At the r2SCAN+rVV10//rev-vdW-DF2 level, MoCl2(ads) → MoCl(ads) + Cl(ads) on Mo(110) at a C precoverage of 5.3 nm⁻² (1.12 nm² of surface per periodic cell) (remark: this method puts whole depositions too far uphill; the surface itself rearranges; the layer rearranges into a higher form than its reference, and a lower one may exist; the layer has a lower arrangement that the search missed) shows a reaction energy at infinite separation of the adsorbed species of -0.85 eV.